With r²SCAN0, we obtain for ordered Mg$_{0.2}$Cd$_{0.8}$S$_{0.4}$Se$_{0.6}$ in #44 (+3% biaxial strain parallel to (001)) (remark: doubtful: the k-mesh, or the interpolation on it, may be too coarse) a calculated band-gap energy of 2.77 eV.
With MACE-MPA-0 (machine-learned potential), we obtain for Sc6Ni2RuIr3 in C2/m a Hill shear modulus of 61.20 GPa, a polycrystalline Young's modulus (Hill) of 160.9 GPa, a maximum zone-centre phonon frequency ω$_{max}$ of the modelled cell of 259.2 cm⁻¹, a ΔH$_{mix}$ relative to Sc$_{2}$RuIr (P4/mmm) and Sc$_{2}$NiIr (P4/mmm) of -7.324 meV per atom, a polycrystalline Poisson's ratio ν (Hill average) of 0.315 and a polycrystalline longitudinal sound velocity of 5.027 km s⁻¹.
With DFT-PBEsol, we obtain for RuRh$_{4}$Al$_{5}$ in #123 a N(E) within ~0.2 eV of E$_{F}$ of 0.234 states/eV per atom, a Hill shear modulus of 119.9 GPa, a polycrystalline Young's modulus (Hill) of 303.0 GPa, an elastic stiffness constant C$_{11}$ of 366.3 GPa, an elastic stiffness constant C$_{12}$ of 140.8 GPa and an elastic stiffness constant C$_{13}$ of 133.3 GPa.
Calculations on ordered Ta$_{0.5}$Nb$_{0.5}$GeSi in #12 with DFT-r2SCAN yield a mass density of 8.556 g/cm³, a mean nearest-neighbour distance of 2.712 Å, a unit-cell parameter a of 8.959 Å, a b of 3.329 Å, a c lattice constant of 6.659 Å and an interaxial angle β in the conventional cell of 111.7 °.
Calculations on KGeO$_{6}$I in #149 (uniaxial strain ∥ [1$\bar{1}$00]: -1.2%) with DFT-HSE06 yield an average volume per atom of 14.7 A^3/atom.
With MACE-MPA-0 (machine-learned potential), we obtain for Ba$_{3}$Sc$_{2}$Cu$_{2}$O$_{5}$S$_{2}$ in #139 a ΔH$_{f}$ of -2.43 eV per atom.
With r²SCAN+D3(BJ), we obtain for Ca2CuSnN in P4/mmm a N(E) within ~0.2 eV of E$_{F}$ of 0.710 states/eV per atom.
With DFT-PBEsol, we obtain for GaAlNAs in #31 (using the GaAlNP cell parameters) a N(E) within ~0.2 eV of E$_{F}$ of 0.090 states/eV per atom.
Calculations on BeAg2GeO4 in I-4 with DFT-r2SCAN yield an average volume per atom of 11.8 A^3/atom.
Calculations on SrYAu2Zn2 in P-3m1 with DFT-PBEsol (remark: without LO-TO splitting) yield a top zone-centre optical mode of 180 cm⁻¹.
Calculations on ordered Sb$_{2}$S$_{1.5}$Se$_{0.5}$Te in #160 (+3.6% [11$\bar{2}$0]/[1$\bar{1}$00] shear strain) with rVV10 yield an E$_{strained}$ − E$_{unstrained}$ of 2.865 meV per atom and a shear stress of 0.892 GPa.
With DFT (LDA), we obtain for Sn$_{4}$PbGeSi$_{2}$ in #8 (+3% biaxial strain parallel to (001)) an average volume per atom of 29.1 A^3/atom.
Calculations on chromium diboride in #194 with DFT-r2SCAN (remark: without LO-TO splitting) yield a top zone-centre optical mode of 1049 cm⁻¹.
Calculations on YGaSe$_{2}$ in #166 with PET-OMat-S (machine-learned potential) yield an elastic stiffness constant C$_{44}$ of 27.00 GPa, a polycrystalline Poisson's ratio ν (Hill average) of 0.236, a polycrystalline longitudinal sound velocity of 3.783 km s⁻¹, a polycrystalline shear wave velocity of 2.224 km s⁻¹ and a Debye characteristic temperature from elastic data of 245.0 K.
Calculations on In3Ga5P2As6 in R3m with CAM-B3LYP yield an average volume per atom of 24.2 A^3/atom.
Calculations on CoPdCu$_{2}$In in #156 (using the CoPdAu$_{2}$In cell parameters) with AM05 yield a calculated band-gap energy of 0.00 eV.